{"compound": "CdMg3S3Se3Zn2", "space_group": "Cm, No. 8", "method": "PET-MAD-S 1.6 (machine-learned potential)", "volume [Å³/atom]": 24}